Calculated properties

EtSH adsorbed on bare tetragonal SrTiO3(001), SrO-ended, molecularly adsorbed at 0.83 per nm² by r2SCAN+rVV10 (remark: not checked against measurements; the real surface's reconstruction is left out; at best metastable, as a reacted form is lower in r2SCAN+rVV10) → E$_{slab}$+ads − E$_{slab}$ − E$_{ads}$,free -0.67 eV
SiH3(NMe2) adsorbed on AlN(10-10), with one OH on each top Al and one H on each top N, molecularly adsorbed at 1.08 per nm² by rev-vdW-DF2//r2SCAN+rVV10 (remark: not checked against measurements; the surface is metastable, as it has a lower form) → E$_{slab}$+ads − E$_{slab}$ − E$_{ads}$,free -0.50 eV
SiH$_{3}$CH$_{3}$/TaSi$_{2}$(10$\bar{1}$2) (Si-terminated, Si precoverage 11.8 nm⁻²), cell cross-section 1.53 nm^2 by optB88-vdW//rev-vdW-DF2 (remark: the same calculation in rev-vdW-DF2 missed its lab check on clean surfaces) → chemisorption or physisorption energy (negative if bound) -0.48 eV
SiCl$_{4}$ on the Si-terminated tetragonal MoSi$_{2}$(112) surface at an initial Br coverage of 6.5 atoms/nm², cell cross-section 1.24 nm^2 by optB88-vdW//rev-vdW-DF2 (remark: the same calculation in rev-vdW-DF2 missed its lab check on clean surfaces; the surface itself rearranges; the layer has a lower arrangement that the search missed) → chemisorption or physisorption energy (negative if bound) -0.52 eV, adsorption energy relative to that on the clean surface (positive = destabilized) 0.00 eV
SiH$_{3}$N(CH$_{3}$)$_{2}$ adsorbed on the Si-terminated Mo$_{3}$Si(110) surface pre-covered by 16.3 O nm⁻², cell cross-section 1.35 nm^2 by RPBE//rev-vdW-DF2 (remark: the same calculation in rev-vdW-DF2 missed its lab check on clean surfaces; the surface itself rearranges; the layer rearranges into a lower form than its reference; it may split as it lands; the search may have missed a lower arrangement of the layer; may include a further rebuilding of the surface) → chemisorption or physisorption energy (negative if bound) -0.93 eV
SiHMe3 adsorbed on fluorinated rutile TiO2(110), with 5.2 terminal F and 5.2 bridging F per nm², coverage 0.87 per nm², intact by RPBE-D3//r2SCAN+rVV10 (remark: not checked against measurements; depends on the slab's thickness; the surface is metastable, as it has a lower form; at best metastable, as a reacted form is lower in r2SCAN+rVV10) → E$_{slab}$+ads − E$_{slab}$ − E$_{ads}$,free -0.36 eV
Cu(dmap)2 adsorbed on Al-terminated θ-CuAl2(001) precovered with 5.5 C2H5 per nm², 1.83 nm² cell, dmap: 1-dimethylamino-2-propoxide by rev-vdW-DF2 (remark: this method missed its lab check on clean surfaces; the surface itself rearranges; the layer rearranges into a higher form than its reference, and a lower one may exist; an adsorbed state may be short-lived; it may split as it lands) → chemisorption or physisorption energy (negative if bound) -0.97 eV
CF$_{2}$O/Ir(100) adsorption system by RPBE//rev-vdW-DF2 (remark: the same calculation in rev-vdW-DF2 missed its lab check) → chemisorption or physisorption energy (negative if bound) 0.13 eV, formation energy (gas-phase reference states: H$_{2}$O, CH$_{4}$, HF, H$_{2}$) 3.12 eV
Al(N(CH3)2)3 adsorbed on Al/Ni-terminated NiAl(110) precovered with 3.0 (EtCp) per nm², cell cross-section 1.64 nm^2 by RPBE//rev-vdW-DF2 (remark: the same calculation in rev-vdW-DF2 missed its lab check on clean surfaces; it may split as it lands) → chemisorption or physisorption energy (negative if bound) 0.38 eV
SiH2(NHtBu)2 adsorbed on bare bixbyite Y2O3(111), molecularly adsorbed at 0.52 per nm² by ωB97M-V//r2SCAN+rVV10 (remark: not checked against measurements) → E$_{slab}$+ads − E$_{slab}$ − E$_{ads}$,free -2.44 eV
CH3 adsorbed on Al-terminated RuAl(100) precovered with 6.5 CH3 per nm², cell cross-section 1.07 nm^2 by optB88-vdW//rev-vdW-DF2 (remark: the same calculation in rev-vdW-DF2 missed its lab check on clean surfaces; the layer rearranges into a higher form than its reference, and a lower one may exist) → chemisorption or physisorption energy (negative if bound) -1.88 eV, adsorption energy relative to that on the clean surface (positive = destabilized) 0.50 eV
iPrOH adsorbed on hydroxylated β-Ga2O3(010), with 5.8 terminal OH and 5.8 bridging OH per nm², molecularly adsorbed at 0.73 per nm² by ωB97M-V//r2SCAN+rVV10 (remark: not checked against measurements) → E$_{slab}$+ads − E$_{slab}$ − E$_{ads}$,free -1.16 eV